Compound, Symmetry, Case, Theory, Remark, Result
HgZnSe2, P3m1, "Sb substituting for Se (next to 3 Hg and 1 Zn), 1 in 16", PBEsol, "doubtful: the moment doesn't fit the electron count, so bands are partly filled on this k-mesh", net spin moment of the cell 0.670 μB; largest spin moment on one atom 0.112 μB
ferroelectric LiTaO3, -, "oxygen-site nitrogen, 8.33% N doping", revTPSS, -, net spin moment of the cell 1 μB; largest spin moment on one atom 0.523 μB
B1 MgO, -, "oxygen-site chlorine, substitution level 1/16", PBEsol, doubtful, net spin moment of the cell 0.219 μB; largest spin moment on one atom 0.004 μB
aluminum indium antimonide (Al3InSb4), P-43m, "neutral interstitial hydrogen atom, 32-site supercell", revPBE+D3, doubtful, net spin moment of the cell 0.196 μB; largest spin moment on one atom 0.041 μB
Si5GeN8, Pm, "neutral nitrogen vacancy (site 2 of 8), 28-site supercell", LDA, -, net spin moment of the cell 1 μB; largest spin moment on one atom 0.507 μB
lithium gadolinium selenide (LiGdSe2), R-3m, "neutral gadolinium-on-lithium antisite defect, 28-site supercell", r2SCAN+D4, doubtful, net spin moment of the cell 56.74 μB; largest spin moment on one atom 7.034 μB
rubidium manganese telluride (Rb2MnTe2), C2/c, "neutral interstitial hydrogen atom, 30-site supercell", PBEsol, -, net spin moment of the cell 29 μB
Cs2Na2PBr, P4mm, "sodium-site lead, 25% Pb doping", AM05, -, net spin moment of the cell 1 μB; largest spin moment on one atom 0.320 μB
aluminum gallium nitride (Al5GaN6), P31m, "neutral aluminum vacancy (site 2 of 2), 36-site supercell", PBEsol, -, net spin moment of the cell 3 μB; largest spin moment on one atom 0.426 μB
GaAl2AsSb2, Pm, "neutral As vacancy (next to 2 Al and 2 Ga), 24-atom cell", PBE, "doubtful: the moment doesn't fit the electron count, so bands are partly filled on this k-mesh", net spin moment of the cell 0.781 μB; largest spin moment on one atom 0.084 μB
LiPF6, R-3, "neutral native lithium interstitial, biaxial ε∥ = +3%, (0001) plane in the ordered lattice's basis, cell size 32 atoms", PBEsol, -, net spin moment of the cell 1 μB; largest spin moment on one atom 0.334 μB
AlBN2, Cm, "Hg substituting for Al (site 2 of 3), 1 in 9", r2SCAN+rVV10, doubtful, net spin moment of the cell 1 μB
Ti2Rh3Co3, P-4m2, "Ni substituting for Co (next to 4 Co, 4 Rh and 4 Ti), 16.7% Ni", PBE, doubtful, net spin moment of the cell 2.904 μB; largest spin moment on one atom 0.665 μB
aluminum indium nitride (AlInN2), R3m, "neutral indium vacancy, 28-site supercell", PBEsol, -, net spin moment of the cell 3 μB; largest spin moment on one atom 0.490 μB
In2Ga2AlP5, Cm, "neutral P vacancy (next to 1 Al and 3 In), 30-atom cell", PBE, "doubtful: the moment doesn't fit the electron count, so bands are partly filled on this k-mesh", net spin moment of the cell 0.594 μB; largest spin moment on one atom 0.046 μB
Cd5ZnSSe5, P3m1, "neutral zinc-on-selenium antisite defect (site 2 of 5), 36-site supercell", PBE+D3(BJ), doubtful, net spin moment of the cell 0.000 μB
LuScSi2O7, C2, "oxygen-site fluorine (site 4 of 4), substitution level 1/21", r2SCAN, -, net spin moment of the cell 1 μB; largest spin moment on one atom 0.337 μB
AlBP2, P-4m2, "phosphorus-site silicon, substitution level 1/16", PBE, doubtful, net spin moment of the cell 0.328 μB; largest spin moment on one atom 0.034 μB
hafnium titanium zirconium oxide (HfTiZr2O8), Fmm2, "oxygen-site fluorine (4-fold site), substitution level 1/16", r2SCAN, -, net spin moment of the cell 1 μB
indium gallium aluminum oxide (In2GaAlO6), P-6m2, "indium-site magnesium, 16.7% Mg doping", PBEsol, doubtful, net spin moment of the cell 0.126 μB; largest spin moment on one atom 0.027 μB
InAlSb2, I-42d, "Sn substituting for Sb, 1 in 16", PBE, doubtful, net spin moment of the cell 0.000 μB; largest spin moment on one atom 0.000 μB
yttrium scandium gallium nitride (YScGaN3), P3m1, "nitrogen-site carbon (next to 3 Ga and 3 Y), -3% (0001) epitaxial strain, dopant fraction 1/12", PBE, "doubtful: the moment doesn't fit the electron count, so bands are partly filled on this k-mesh", net spin moment of the cell 0.789 μB; largest spin moment on one atom 0.234 μB
Cd3HgTe4, R3m, "As substituting for Te (site 1 of 4), 1 in 16", PBE, doubtful, net spin moment of the cell 0.130 μB; largest spin moment on one atom 0.014 μB
CuAu-ordered Ga2PAs, P-4m2, "neutral As vacancy, 32-atom cell", LDA, doubtful, net spin moment of the cell 0.213 μB; largest spin moment on one atom 0.023 μB
mullite-type Bi2Al4O9, -, "bismuth-site cadmium, substitution level 1/4", PBEsol, "doubtful: the moment doesn't fit the electron count, so bands are partly filled on this k-mesh", net spin moment of the cell 0.879 μB; largest spin moment on one atom 0.153 μB
TiGe3O8, C2/m, "N substituting for O (site 2 of 3), 6.25% N", PBEsol, -, net spin moment of the cell 1 μB
ZnSiN2, R3m, "silicon-site boron, 25% B doping", PBEsol, doubtful, net spin moment of the cell 0.168 μB; largest spin moment on one atom 0.039 μB
zirconium titanium oxide (ZrTi3O8), Cm, "neutral titanium vacancy (site 2 of 3), 36-site supercell", PBEsol, -, net spin moment of the cell 4 μB; largest spin moment on one atom 0.548 μB
CoF2, P42/mnm, "neutral Co vacancy, 24-atom cell", RPBE, -, net spin moment of the cell 23 μB; largest spin moment on one atom 2.950 μB
lutetium fluoride (LuF3), P-3m1, "lutetium-site strontium, substitution level 1/9", PBE, doubtful, net spin moment of the cell 0.162 μB; largest spin moment on one atom 0.050 μB
scandium indium oxide (ScIn3O6), R3, "indium-site lead (site 3 of 3), substitution level 1/12", LDA, -, net spin moment of the cell 0.924 μB; largest spin moment on one atom 0.210 μB
GaP, I-4m2, "neutral Ga vacancy, under +1.2% of biaxial strain in the (001) plane, 32-atom cell", LDA, "doubtful: the moment doesn't fit the electron count, so bands are partly filled on this k-mesh", net spin moment of the cell 1.701 μB; largest spin moment on one atom 0.309 μB